compound & symmetry & case & theory & ΔM_tot of the cell on adding one Co atom [μB] \\
\hline
Sr₆Cu₃N₅ & No. 105 & cobalt in an interstitial position & DFT (r2SCAN) & 1.13 \\